Simulation summary

tantalum platinum carbide (Ta3Pt4C) (space group Ama2) / r²SCAN / net magnetic moment μ 0.00 μB/atom
Ba2O(O2) (space group I4_1/amd) / r²SCAN / net magnetic moment μ 0.00 μB/atom
strontium copper fluoride (SrCu2F6) (space group P2_1/c) / r²SCAN / net magnetic moment μ 0.00 μB/atom
magnesium manganese telluride (MgMn2Te3) (space group P4/nmm) / r2SCAN+rVV10 / net magnetic moment μ 0.00 μB/atom